At the r2SCAN level, Sc diffusion by exchange with a vacancy in iridium (Fm-3m, #225) (replacing iridium, with an iridium-site vacancy as its partner) shows a Bader charge of Sc (in the lowest state) of 1.63 e, a magnetic moment of Sc (in the lowest state) of 0 μB, a relaxation volume (in the lowest state) of -1.7 Å³ and a shortest Sc-Ir distance (in the lowest state) of 2.69 Å.